intermetallic LaSc2Cu6 (P6/mmm) | r2SCAN | maximum ρλ over the transport axes 11.5 ×10⁻¹⁶ Ω m²
U2N2S (P-3m1) | r2SCAN | D(E_F) 0.81 per eV per atom